DFT results

B6As5Sb (Cm, monoclinic), -1% isotropic strain within the (001) plane / r2SCAN / direction-averaged hole mass m_h (harmonic mean) 0.224 m0 / energy relative to the unstrained structure 2.929 meV atom⁻¹ / mean in-plane normal stress in the tension-positive convention -3.236 GPa
P2S2Se (R-3m, rhombohedral) / r2SCAN+D3(BJ) / direction-averaged hole mass m_h (harmonic mean) 0.409 m0 / Hill shear modulus 24.87 GPa / Young's modulus (Voigt–Reuss–Hill average) 63.17 GPa / c11 127.1 GPa / c12 61.27 GPa
germanium disulfide (I-42d, tetragonal), -1% isotropic strain within the (100) plane / MS0 / direction-averaged hole mass m_h (harmonic mean) 0.726 m0
In2Ga2GeO8 (C2/m, monoclinic), -3% biaxial strain in (001), no Poisson relaxation / PBEsol (remark: doubtful) / direction-averaged hole mass m_h (harmonic mean) 3.408 m0
xenon (Fm-3m, cubic), under an applied pressure of 4 GPa / TASK / direction-averaged hole mass m_h (harmonic mean) 0.937 m0
Mg6SnO8 (Fm-3m), -1.5% biaxial strain in the (001) plane / PBEsol (remark: doubtful) / direction-averaged hole mass m_h (harmonic mean) 1.443 m0
C5H5BrClN (Pca21, orthorhombic), under an applied pressure of 2 GPa / LDA (remark: doubtful) / direction-averaged hole mass m_h (harmonic mean) 3.057 m0
LiTaO3 (Cmmm) / EV93 / direction-averaged hole mass m_h (harmonic mean) 2.150 m0
silicon carbide (P3m1, trigonal), -1% strain applied along the [1-100] axis / PBEsol / direction-averaged hole mass m_h (harmonic mean) 0.641 m0 / median of the optical transition energies 7.221 eV / energy relative to the unstrained structure 1.534 meV atom⁻¹ / applied uniaxial stress (σ > 0 for tension) -4.694 GPa; vs measured: unstrained SiC (4H, P63mc): hole mass = 1 m_e (density-of-states)
SrNa2S2 (I4/mmm, tetragonal) / rMGGAC (remark: doubtful) / direction-averaged hole mass m_h (harmonic mean) 0.824 m0
C2N2O6S2 (C2/c, monoclinic) / rVV10 (remark: doubtful) / direction-averaged hole mass m_h (harmonic mean) 7.741 m0
C14H12Cl6Si2 (P-1, triclinic), under an applied pressure of 1.5 GPa / HSE06+D3 (remark: doubtful) / direction-averaged hole mass m_h (harmonic mean) 2.872 m0
Be2Mg3Se2Te3 (R3m, rhombohedral), +1% isotropic strain within the (0001) plane / PBEsol / direction-averaged hole mass m_h (harmonic mean) 0.448 m0 / energy relative to the unstrained structure 1.278 meV atom⁻¹ / mean in-plane normal stress in the tension-positive convention 0.806 GPa
Pb5CdSeTe5 (P3m1, trigonal), -2.4% isotropic strain within the (0001) plane / r2SCAN / direction-averaged hole mass m_h (harmonic mean) 0.183 m0 / energy relative to the unstrained structure 8.190 meV atom⁻¹ / mean in-plane normal stress in the tension-positive convention -1.653 GPa
Ba2SrPbTe4 (P2/m, monoclinic) / SCAN / direction-averaged hole mass m_h (harmonic mean) 0.637 m0
Ba2BiSbO6 (R-3, rhombohedral) / r2SCAN / direction-averaged hole mass m_h (harmonic mean) 0.766 m0
Li9BiSb2 (Immm), +1.5% biaxial strain in the (001) plane, other dimensions held / HSE06 (remark: doubtful: the k-points may have missed a band edge, or a crossing of bands) / direction-averaged hole mass m_h (harmonic mean) 0.247 m0
BaIn2O4 (R-3m, rhombohedral), [1-100], [11-20] shear strain component = +5.4% / rev-vdW-DF2 (remark: doubtful) / direction-averaged hole mass m_h (harmonic mean) 2.588 m0
wurtzite cadmium telluride, +1.6% isotropic strain within the (10-10) plane / PBEsol / direction-averaged hole mass m_h (harmonic mean) 0.160 m0 / energy relative to the unstrained structure 3.193 meV atom⁻¹ / mean in-plane normal stress in the tension-positive convention 1.004 GPa; vs measured: unstrained CdTe (zincblende, F-43m): hole mass = 0.66 m_e (77 K)
Zr2PtS6 (P-3m1) / LDA / direction-averaged hole mass m_h (harmonic mean) 1.058 m0
C4H8N10O8 (P-1, triclinic) / r2SCAN+D4 (remark: doubtful) / direction-averaged hole mass m_h (harmonic mean) 6.850 m0
ordered Ga0.2Al0.8P0.4As0.6 (R3m, rhombohedral) / TPSS / direction-averaged hole mass m_h (harmonic mean) 0.251 m0
C4H6N2O4 (P-1, triclinic), under an applied pressure of 1 GPa / rVV10 (remark: doubtful) / direction-averaged hole mass m_h (harmonic mean) 3.161 m0
Mg2SnS4 (P-3m1, trigonal) / TASK / direction-averaged hole mass m_h (harmonic mean) 0.849 m0
YbH4N2 (I41/amd, tetragonal) / PBEsol (remark: 4f levels left out) / direction-averaged hole mass m_h (harmonic mean) 0.926 m0
CsHgN3O6 (R3, rhombohedral) / TASK (remark: doubtful) / direction-averaged hole mass m_h (harmonic mean) 1.349 m0
C8H8BrNSe2 (P21), at 2 GPa / r2SCAN+D3(BJ) (remark: doubtful) / direction-averaged hole mass m_h (harmonic mean) 2.404 m0
Zn2PN3 (Cmce) / optPBE-vdW / direction-averaged hole mass m_h (harmonic mean) 1.223 m0
C12H10CuN12 (P-1, triclinic), -1.5% isotropic strain within the (001) plane / HSE06+D3(BJ) / direction-averaged hole mass m_h (harmonic mean) 3.108 m0 / maximum local spin moment 0.747 Bohr magnetons
C12H6S6 (C2/c) / r2SCAN+D3(BJ) (remark: doubtful) / direction-averaged hole mass m_h (harmonic mean) 3.266 m0
Pb2NbIrO6 (Fm-3m, cubic) / HLE17 (remark: doubtful) / direction-averaged hole mass m_h (harmonic mean) 1.999 m0
In2CN2O2 (P-3m1, trigonal) / r2SCAN (remark: doubtful) / direction-averaged hole mass m_h (harmonic mean) 1.354 m0